dissociative electron ionisation of an isolated Ru(CO)$_3$(PH$_3$) molecule into Ru(CO)$_3$⁺, neutral PH$_3$ and 2 outgoing electrons | r2SCAN-D4//ωB97X-D3(BJ) (remark: not checked against measurements) | E$_{th}$ (thermochemical, 0 K) 9.29 eV
reaction CoOI$_2$(g) + e⁻ → CoI$_2$(g) + O⁻(g) | CCSD(T)//ωB97X-D3(BJ) (remark: not checked against measurements; a ground state's spin is unsure) | E$_{th}$ (thermochemical, 0 K) 0.56 eV
gas-phase dissociative ionization e⁻ + AcOtBu → (CH3)3COC(O)CH2⁺ (rearranged) + H + 2 e⁻, parent molecule: tert-butyl acetate | ωB97M-V//ωB97X-D3(BJ) | E$_{th}$ (thermochemical, 0 K) 12.00 eV
the gas-phase dissociative ionization e⁻ + BCl3(NMe3) → BCl3⁺ + NMe3 + 2 e⁻ | B2GP-PLYP-D3(BJ)//ωB97X-D3(BJ) (remark: not checked against measurements) | E$_{th}$ (thermochemical, 0 K) 12.74 eV
gas-phase dissociative ionization e⁻ + TeH(OSiMe3) → TeH + OSiMe3⁺ (rearranged) + 2 e⁻ | B2GP-PLYP-D3(BJ)//ωB97X-D3(BJ) (remark: not checked against measurements) | E$_{th}$ (thermochemical, 0 K) 8.60 eV
reaction CBr$_3$I(g) + e⁻ → CBr$_3$(g) + I⁻(g) | CCSD(T)//ωB97X-D3(BJ) (remark: not checked against measurements) | E$_{th}$ (thermochemical, 0 K) -1.29 eV
gas-phase dissociative electron attachment e⁻ + RuCpH(CO) → RuH(CO)⁻ + Cp | PBE0-D3(BJ)//ωB97X-D3(BJ) (remark: not checked against measurements; a ground state's spin is unsure) | E$_{th}$ (thermochemical, 0 K) 2.78 eV
dissociative electron ionisation of an isolated HfCl$_3$(NH$_3$) molecule into HfCl$_3$⁺, neutral NH$_3$ and 2 outgoing electrons | PBE0-D3(BJ)//ωB97X-D3(BJ) (remark: not checked against measurements) | E$_{th}$ (thermochemical, 0 K) 8.76 eV
the gas-phase dissociative electron attachment e⁻ + TeCl4 → TeCl3 + Cl⁻ | PBE0-D3(BJ)//ωB97X-D3(BJ) (remark: not checked against measurements) | E$_{th}$ (thermochemical, 0 K) -1.05 eV
gas-phase ion-pair formation e⁻ + InMe(Me-amd) → In(Me-amd)⁺ + CH3⁻ + e⁻, Me-amd: N,N'-dimethylacetamidinato | B2GP-PLYP-D3(BJ)//ωB97X-D3(BJ) (remark: not checked against measurements) | E$_{th}$ (thermochemical, 0 K) 7.91 eV
gas-phase dissociative ionization e⁻ + Hf(NEt2)3 → Hf(NEt2)2⁺ (rearranged) + NEt2 + 2 e⁻ | ωB97M-V//ωB97X-D3(BJ) (remark: not checked against measurements) | E$_{th}$ (thermochemical, 0 K) 9.04 eV
dissociative electron ionisation of an isolated Co(SiH$_3$)(CO)$_4$ molecule into Co(CO)$_4$⁺, neutral SiH$_3$ and 2 outgoing electrons | B2GP-PLYP-D3(BJ)//ωB97X-D3(BJ) (remark: not checked against measurements; the double hybrid and the other functionals disagree; a ground state's spin is unsure) | E$_{th}$ (thermochemical, 0 K) 12.05 eV
gas-phase ion-pair dissociation e⁻ + OsOF$_4$ → OsOF$_3$⁺ + F⁻ + e⁻ | B2GP-PLYP-D3(BJ)//ωB97X-D3(BJ) (remark: not checked against measurements) | E$_{th}$ (thermochemical, 0 K) 10.87 eV
gas-phase dissociative ionization e⁻ + AsH2(OMe) → AsH2⁺ + OCH3 + 2 e⁻ | CCSD(T)//ωB97X-D3(BJ) (remark: not checked against measurements) | E$_{th}$ (thermochemical, 0 K) 12.22 eV
gas-phase ion-pair dissociation e⁻ + MoOBr$_4$ → MoBr$_4$⁺ + O⁻ + e⁻ | r2SCAN-D4//ωB97X-D3(BJ) (remark: not checked against measurements) | E$_{th}$ (thermochemical, 0 K) 11.61 eV
gas-phase dissociative electron attachment e⁻ + CuH(hfac) → CuH + hfac⁻, hfac: hexafluoroacetylacetonato | ωB97M-V//ωB97X-D3(BJ) (remark: not checked against measurements) | E$_{th}$ (thermochemical, 0 K) -1.27 eV
gas-phase dissociative attachment (e + Mo(CO)2(NO) → CO + Mo(CO)(NO)⁻) | ωB97M-V//ωB97X-D3(BJ) (remark: not checked against measurements; spin-contaminated) | E$_{th}$ (thermochemical, 0 K) 0.32 eV
gas-phase ion-pair dissociation e⁻ + MoF$_4$Cl$_2$ → MoF$_4$Cl⁺ + Cl⁻ + e⁻ | PBE0-D3(BJ)//ωB97X-D3(BJ) (remark: not checked against measurements) | E$_{th}$ (thermochemical, 0 K) 8.03 eV
the gas-phase dissociative ionization e⁻ + SnOBr → SnO⁺ + Br + 2 e⁻ | PBE0-D3(BJ)//ωB97X-D3(BJ) (remark: not checked against measurements) | E$_{th}$ (thermochemical, 0 K) 11.02 eV
gas-phase dissociative electron attachment e⁻ + Nb(NEt2) → Nb + NEt2⁻ | PBE0-D3(BJ)//ωB97X-D3(BJ) (remark: not checked against measurements) | E$_{th}$ (thermochemical, 0 K) 2.75 eV
dissociative electron attachment to gas-phase GeBr$_2$I yielding GeBr$_2$⁻ + I | r2SCAN-D4//ωB97X-D3(BJ) (remark: not checked against measurements) | E$_{th}$ (thermochemical, 0 K) -0.61 eV
the gas-phase dissociative ionization e⁻ + CrO2Cl(NH2) → CrOCl(NH2)⁺ + O + 2 e⁻ | CCSD(T)//ωB97X-D3(BJ) (remark: not checked against measurements; some of this molecule's thresholds have a large triples correction) | E$_{th}$ (thermochemical, 0 K) 14.15 eV
the gas-phase dissociative ionization e⁻ + SnF4(NMe3) → SnF3(NMe3)⁺ + F + 2 e⁻ | r2SCAN-D4//ωB97X-D3(BJ) (remark: not checked against measurements) | E$_{th}$ (thermochemical, 0 K) 12.05 eV
gas-phase dissociative electron attachment e⁻ + CF3C≡CF → CF3CC + F⁻, parent molecule: tetrafluoropropyne | ωB97M-V//ωB97X-D3(BJ) (remark: not checked against measurements) | E$_{th}$ (thermochemical, 0 K) 2.49 eV